First-principles data

Task: estimate the r2SCAN result for rhombohedral Tl<sub>2</sub>SrBaI<sub>6</sub> (R3).
Answer: bulk modulus 15 GPa